DFT results

Compound	Space group	Functional	ΔE_mix vs. Pm3̄m Sc₃BIn and Pm3̄m Sc₃BSn [meV per atom]
Sc₉B₃In₂Sn	P3̄m1	r2SCAN	-4.479